DFT results

| compound | system | method | remark | NQCC C_Q for ¹⁷O [MHz] | quadrupolar asymmetry parameter η<sub>Q</sub> |
|---|---|---|---|---|---|
| amorphous InGaZnO4 (cooled at 3 K/ps) | O atom (bonded to 1 In, 2 Ga and 1 Zn; 2.80 Å from the defect) at an O vacancy holding two H (charge +2; as one H on metal and a hydroxyl; the missing O was bonded to 1 In, 1 Ga and 2 Zn; nearest metals Ga at 1.9 Å, Zn at 2.1 Å, Zn at 2.5 Å, In at 2.6 Å and Ga at 3.5 Å) | DFT-r2SCAN | such values missed their lab check; a learned potential made the glass; includes a lasting rearrangement of the glass | -3.74 | 0.66 |